Compound, System, Method, Remark, Result
"Si(100)-(2×1), with one F on each dimer atom", "one impact of a neutral 50 eV Ar atom, incident at 75° from the normal, on a line that passes 1.24 Å from F 1.5 Å above the top and 0.74 Å from F 1.5 Å above the top, slab at 0 K, depths below the host's highest atom, negative above it", r2SCAN molecular dynamics, "one trajectory, not a mean", kinetic energy of the impinging particle at a simulation time of 0.8 fs 50.02 eV; kinetic energy of the impinging particle at a simulation time of 5 fs 49.97 eV; kinetic energy of the impinging particle at a simulation time of 9.2 fs 49.80 eV; kinetic energy of the impinging particle at a simulation time of 13.4 fs 49.56 eV; kinetic energy of the impinging particle at a simulation time of 17.6 fs 49.57 eV; kinetic energy of the impinging particle at a simulation time of 21.8 fs 49.77 eV
bare Mo(110), "one impact of a neutral 25 eV H atom, incident along the normal, on a line that passes 0.87 Å from Mo at the top and 0.84 Å from Mo 2.1 Å below the top, slab at 0 K, depths below the host's highest atom, negative above it", r2SCAN molecular dynamics, "one trajectory, not a mean; leaves out the loss to the electrons, which may be larger", kinetic energy of the impinging particle at a simulation time of 0.1 fs 25.67 eV; kinetic energy of the impinging particle at a simulation time of 1 fs 26.79 eV; kinetic energy of the impinging particle at a simulation time of 1.9 fs 27.34 eV; kinetic energy of the impinging particle at a simulation time of 2.8 fs 23.51 eV; kinetic energy of the impinging particle at a simulation time of 3.8 fs 20.03 eV; kinetic energy of the impinging particle at a simulation time of 4.7 fs 25.90 eV
restructured bare β-Si3N4(0001) surface, "one impact of a neutral 35 eV Ar atom, normal-incidence trajectory aimed 0.1 Å off the highest atom (N), 0.10 Å from N at the top and 1.47 Å from Si at depth 0.6 Å below the top, slab at 0 K, depths from the highest host atom, positive downward", r2SCAN molecular dynamics, "one trajectory, not a mean", kinetic energy of the impinging particle at a simulation time of 1 fs 35.00 eV; kinetic energy of the impinging particle at a simulation time of 6 fs 34.77 eV; kinetic energy of the impinging particle at a simulation time of 11 fs 32.87 eV; kinetic energy of the impinging particle at a simulation time of 16.1 fs 24.81 eV; kinetic energy of the impinging particle at a simulation time of 17.2 fs 22.46 eV; kinetic energy of the impinging particle at a simulation time of 23.2 fs 13.38 eV
fluorinated (-111) facet of m-HfO2 carrying 18.3 F per nm², "one impact of a neutral 25 eV Cl atom, incidence normal to the surface, impact site 0.1 Å from the uppermost Hf atom, passing 0.54 Å from F sitting 1.8 Å above the top and 0.10 Å from Hf sitting at the top, target at 0 K, depths relative to the host's topmost atom, positive down", r2SCAN molecular dynamics, "one trajectory, not a mean", kinetic energy of the impinging particle at a simulation time of 35 fs 6.05 eV; kinetic energy of the impinging particle at a simulation time of 48.3 fs 3.41 eV; kinetic energy of the impinging particle at a simulation time of 79.5 fs 2.08 eV; kinetic energy of the impinging particle at a simulation time of 123.1 fs 1.28 eV; kinetic energy of the impinging particle at a simulation time of 149 fs 1.11 eV; kinetic energy of the impinging particle at a simulation time of 221 fs 0.17 eV
GaN(0001) with three Cl for every four top Ga atoms, "one impact of a neutral 25 eV Ar atom, incidence angle 0° from the normal, aiming point displaced 0.1 Å from the centre of the widest gap between the outermost atoms, closest approach of the incident line 0.89 Å to Ga 0.1 Å down and 0.96 Å to N 0.7 Å down from the top, substrate temperature 0 K, depths taken below the uppermost host atom, with negative values above it", r2SCAN molecular dynamics, "one trajectory, not a mean", kinetic energy of the impinging particle at a simulation time of 40.8 fs 7.02 eV; kinetic energy of the impinging particle at a simulation time of 42.7 fs 5.57 eV; kinetic energy of the impinging particle at a simulation time of 77.6 fs 2.87 eV; kinetic energy of the impinging particle at a simulation time of 116.9 fs 2.34 eV; kinetic energy of the impinging particle at a simulation time of 155.8 fs 2.51 eV; kinetic energy of the impinging particle at a simulation time of 195.1 fs 2.56 eV
"AlN(0001), with NH2 on three in four of the top Al atoms and NH3 on the rest", "one impact of a neutral 25 eV Ar atom, incident along the normal, on a line that passes 0.88 Å from H 0.5 Å above the top and 0.77 Å from H 0.3 Å above the top, slab at 0 K, at the moment of the greatest force on the projectile", r2SCAN molecular dynamics, "the total energy wasn't well conserved; one trajectory, not a mean", kinetic energy of the projectile 11.19 eV
bare Ru(0001), "one impact of a neutral 25 eV Ar atom, incident along the normal, on a line that passes 0.77 Å from Ru at the top and 1.30 Å from Ru 2.0 Å below the top, slab at 0 K, depths below the host's highest atom, negative above it", r2SCAN molecular dynamics, "one trajectory, not a mean", kinetic energy of the impinging particle at a simulation time of 37.7 fs 7.57 eV; kinetic energy of the impinging particle at a simulation time of 48.3 fs 8.47 eV; kinetic energy of the impinging particle at a simulation time of 67 fs 11.16 eV; kinetic energy of the impinging particle at a simulation time of 75.8 fs 11.40 eV; kinetic energy of the impinging particle at a simulation time of 84.5 fs 11.48 eV; kinetic energy of the impinging particle at a simulation time of 102 fs 11.49 eV
"F-bearing amorphous SiO2, rearranged", "one impact of a neutral 25 eV Kr atom, incident along the surface normal, aim point 0.1 Å from the topmost Si, trajectory 0.89 Å from F (0.8 Å above the top) and 0.10 Å from Si (0.4 Å below the top), T = 0 K, depth measured down from the topmost host atom (negative above)", r2SCAN molecular dynamics, "the total energy wasn't well conserved; one trajectory, not a mean; a learned potential made the glass", kinetic energy of the impinging particle at a simulation time of 57.6 fs 1.84 eV; kinetic energy of the impinging particle at a simulation time of 97.9 fs 0.35 eV; kinetic energy of the impinging particle at a simulation time of 139.5 fs 0.39 eV; kinetic energy of the impinging particle at a simulation time of 179.7 fs 0.50 eV; kinetic energy of the impinging particle at a simulation time of 263.7 fs 0.55 eV; kinetic energy of the impinging particle at a simulation time of 305.7 fs 0.55 eV